Simulation summary

## LiPr2Ir2 (Immm)
r2SCAN results
ρ: 10.38 g/cc
decomposition energy ΔEd (compound minus competing phases): -15 meV/atom
D(EF): 0.52 per eV per atom

## Ca3Pd7Si4 (C2/m)
r2SCAN results
ρ: 6.77 g/cc
decomposition energy ΔEd (compound minus competing phases): 42 meV/atom
cohesive energy: 4.62 eV/atom
D(EF): 0.43 per eV per atom

## Ag2HgSiTe3S (Cm)
r2SCAN+rVV10 results
ρ: 6.26 g/cc
decomposition energy ΔEd (compound minus competing phases): 66 meV/atom
cohesive energy: 2.98 eV/atom

## Cu2GaAlSe2S2 (C2)
r2SCAN results
ρ: 4.63 g/cc
decomposition energy ΔEd (compound minus competing phases): 31 meV/atom
cohesive energy: 3.89 eV/atom

## Ni6SiS2 (I4mm)
r2SCAN results
ρ: 6.87 g/cc
decomposition energy ΔEd (compound minus competing phases): 39 meV/atom
cohesive energy: 4.67 eV/atom
D(EF): 0.48 per eV per atom

## BaPt5 (P6/mmm)
r2SCAN results
ρ: 15.90 g/cc
decomposition energy ΔEd (compound minus competing phases): -90 meV/atom
cohesive energy: 5.64 eV/atom
D(EF): 0.50 per eV per atom
experimental value: density = 16.21 g/cm³ (CaCu5 type, X-ray density, X-ray powder diffraction)

## TiNbMo (Fmm2)
r2SCAN+rVV10 results
ρ: 7.90 g/cc
decomposition energy ΔEd (compound minus competing phases): 71 meV/atom
cohesive energy: 5.92 eV/atom
D(EF): 1.17 per eV per atom

## Rb2NaCrO3(OH)3 (R3), no spin
r2SCAN results
ρ: 3.64 g/cc
cohesive energy: 3.89 eV/atom

## sulvanite-type copper tantalum selenide
r2SCAN results
ρ: 6.27 g/cc
decomposition energy ΔEd (compound minus competing phases): -90 meV/atom
cohesive energy: 4.32 eV/atom

## AuIn32As7P24 (Cmm2)
r2SCAN+rVV10 results
ρ: 5.11 g/cc
decomposition energy ΔEd (compound minus competing phases): 36 meV/atom
cohesive energy: 3.36 eV/atom

## TiO(SO4) (Pnma)
r2SCAN+rVV10 results
ρ: 2.79 g/cc
decomposition energy ΔEd (compound minus competing phases): 21 meV/atom
cohesive energy: 5.42 eV/atom
experimental value: TiO(SO4) (phase not stated): density = 2.96 g/cm³

## Pb2WO5 (C2/m)
r2SCAN+rVV10 results
ρ: 8.26 g/cc
decomposition energy ΔEd (compound minus competing phases): 18 meV/atom
cohesive energy: 5.46 eV/atom